DFT results

CuFe2Sn2 (Pmma) by r2SCAN -> formation energy from the elements 0.12 eV per atom